{"formula": "hexagonal Cs6CdSe4", "sg": "P63mc", "xc": "DD-r²SCANH with spin-orbit coupling", "calculated band gap [eV]": 3.3}